Computed values

r²SCAN+rVV10 predicts that the reaction Nb-O + HBr → Nb-Br + H-O of one molecule with one Nb-O bond in amorphous-phase Nb2O5 (in the product state after cleavage of one typical Nb–O bond (length 1.94 Å, Nb–O–Nb angle 166°, Nb center bound to 7 O, departing O to 2 Nb)) (remark: a learned potential made the glass; other bonds change too; the attacked bond doesn't fully break) has a distance between the attacked Nb and the leaving O of 2.17 angstrom, a distance between the attacked Nb and the Br of the molecule of 2.74 angstrom, a distance of the transferred hydrogen atom from the molecule's bromine atom of 3.22 angstrom and an O···H distance (leaving atom to transferred atom) of 1.00 angstrom.